Computed values

With r2SCAN, we obtain for NbAl10 (Fd-3m) an imaginary part of the interband dielectric function at 3 eV of 22 and an imaginary part of the interband dielectric function at 5 eV of 7.3.
Calculations on Ba2Cd3In (Cm) with r2SCAN yield an imaginary part of the interband dielectric function at 0.5 eV of 63, an imaginary part of the interband dielectric function at 0.75 eV of 49, an imaginary part of the interband dielectric function at 1 eV of 27, an imaginary part of the interband dielectric function at 1.25 eV of 22, an imaginary part of the interband dielectric function at 1.5 eV of 24 and an imaginary part of the interband dielectric function at 2 eV of 16.
Calculations on BaNi2Ga (P63/mmc) with r2SCAN yield an imaginary part of the interband dielectric function at 3 eV of 10 and an imaginary part of the interband dielectric function at 5 eV of 4.9.
With r2SCAN, we obtain for Re2Co21B6 (Fm-3m) an imaginary part of the interband dielectric function at 3 eV of 18 and an imaginary part of the interband dielectric function at 5 eV of 8.4.
Calculations on Y3NiGa5 (P-62m) with r2SCAN yield an imaginary part of the interband dielectric function at 0.5 eV of 32, an imaginary part of the interband dielectric function at 0.75 eV of 27, an imaginary part of the interband dielectric function at 1 eV of 24, an imaginary part of the interband dielectric function at 1.25 eV of 25, an imaginary part of the interband dielectric function at 1.5 eV of 34 and an imaginary part of the interband dielectric function at 2 eV of 25.
Calculations on La3Ni3Si (C2/m) with r2SCAN yield an imaginary part of the interband dielectric function at 0.5 eV of 75, an imaginary part of the interband dielectric function at 0.75 eV of 48, an imaginary part of the interband dielectric function at 1 eV of 38, an imaginary part of the interband dielectric function at 1.25 eV of 28, an imaginary part of the interband dielectric function at 1.5 eV of 24 and an imaginary part of the interband dielectric function at 2 eV of 18.
Calculations on CuAgSb (I4/mmm) with r2SCAN yield an imaginary part of the interband dielectric function at 0.5 eV of 44, an imaginary part of the interband dielectric function at 0.75 eV of 55, an imaginary part of the interband dielectric function at 1 eV of 29, an imaginary part of the interband dielectric function at 1.25 eV of 19, an imaginary part of the interband dielectric function at 1.5 eV of 15 and an imaginary part of the interband dielectric function at 2 eV of 16.
With r2SCAN, we obtain for antiperovskite Er3AlC an imaginary part of the interband dielectric function at 3 eV of 20 and an imaginary part of the interband dielectric function at 5 eV of 5.5.
With r2SCAN, we obtain for Hf2Zn (I4/mcm) an imaginary part of the interband dielectric function at 3 eV of 13 and an imaginary part of the interband dielectric function at 5 eV of 5.4.
Calculations on Mn2Co2Ir2AlSi (P-4m2) with r2SCAN yield an imaginary part of the interband dielectric function at 0.5 eV of 30, an imaginary part of the interband dielectric function at 0.75 eV of 26, an imaginary part of the interband dielectric function at 1 eV of 16, an imaginary part of the interband dielectric function at 1.25 eV of 13, an imaginary part of the interband dielectric function at 1.5 eV of 12 and an imaginary part of the interband dielectric function at 2 eV of 15.
Calculations on SrAgAu (Pnma) with r2SCAN yield an imaginary part of the interband dielectric function at 3 eV of 4.7 and an imaginary part of the interband dielectric function at 5 eV of 4.7.
With r2SCAN, we obtain for Ti4TaAl5 (P4/mmm) an imaginary part of the interband dielectric function at 3 eV of 13 and an imaginary part of the interband dielectric function at 5 eV of 9.0.